Within a fit to the RPA's screening (on r²SCAN's bands), Mg3Se2S (Cc) is found to have an inverse range of the screening of 1.16 Å⁻¹.

Within a fit to the RPA's screening (on r²SCAN's bands), rhombohedral AlZnSbTe (R3m) is found to have an inverse range of the screening of 1.14 Å⁻¹.

orthorhombic K3SbS4 was studied in a fit to the RPA's screening (on r²SCAN's bands), where its inverse range of the screening equals 1.21 Å⁻¹.